Simulation summary

crystal, symmetry, system, functional, lowest direct HSE06+G0W0 bandgap with SOC [eV], "minimum direct gap minus fundamental gap (G0W0 on HSE06, with spin-orbit coupling) [eV]"
rhombohedral Nb3O12PbRbW, R3m, start: HSE06, G0W0@HSE06 (with r²SCAN's spin-orbit coupling added), 4.09, 0.02